DFT results

Within rev-vdW-DF2, Ni(dmap)2 adsorbed on Al/Ni-terminated NiAl(110) precovered with 21.9 Ni per nm² (1.64 nm² cell, dmap: 1-dimethylamino-2-propoxide) is found to have a longest C-N bond length within the adsorbate of 1.48 Å.